Calculated properties

monoclinic MoAl15Bi8As8 (No. 5)
functional: r2SCAN+rVV10
bulk elastic modulus: 58 GPa